* OCH3-terminated α-cristobalite SiO2(101) (4.9 OCH3/nm²), reaction OMe* + MoCl5 → Cl* + MoCl4(OMe), 1.63 nm² supercell, gas pressure 10 Pa: transition-state theory on HSE06-D3(BJ)//r2SCAN+rVV10 (remark: not checked against measurements; with estimated vibrations) log10 of the rate coefficient for desorption of the gaseous product in s⁻¹ at 250 °C 12.7
* W(110) (clean surface), reaction SiH3(NSi2H6) → SiH3* + NSi2H6* at a full inhibitor layer of butanethiol (bound by BuSH → C4H9S* + ½ H2; 6.1 per nm²), less one molecule per cell,, slab cell with a surface area of 1.48 nm²: r2SCAN+rVV10 (remark: not checked against measurements; other bonds change too; the inhibitors move aside, over an unknown barrier; the reference layer relaxed to a lower form) reaction energy from the separated reactants to the adsorbed products -2.47 eV
* amorphous HfO2 with 6.7×10¹⁴ OH/cm², reaction O-H* + MoCl5 → O-MoCl4* + HCl at a full inhibitor layer of bis(dimethylamino)dimethylsilane (bound by SiMe2(NMe2)2 + H* → SiC4H12N* + C2H7N; 1.7 per nm²), less one molecule per cell,, slab cell with a surface area of 1.19 nm²: HSE06-D3(BJ)//r2SCAN+rVV10 (remark: not checked against measurements; one patch of a glass that a learned potential made) reaction energy from the separated reactants to the adsorbed products -2.21 eV, energy of the separated products relative to the separated reactants -1.72 eV
* W native oxide, modeled as a-WO3 with 4.1 OH/nm², HfCl4 adsorbed on a full inhibitor layer of trimethoxy(propyl)silane (bound by Si(nPr)(OMe)3 + H* → SiC5H13O2* + CH4O; 2.0 per nm²), slab cell with a surface area of 1.46 nm²: transition-state theory on optB88-vdW//r2SCAN+rVV10 (remark: not checked against measurements; one patch of a glass that a learned potential made; with estimated vibrations) activation energy for molecular desorption from the Arrhenius equation at 250 °C 0.92 eV, decadic logarithm of the molecular desorption rate constant in s⁻¹ at 150 °C 6.6, decadic logarithm of the molecular desorption rate constant in s⁻¹ at 250 °C 8.8, decadic logarithm of the molecular desorption rate constant in s⁻¹ at 350 °C 10.2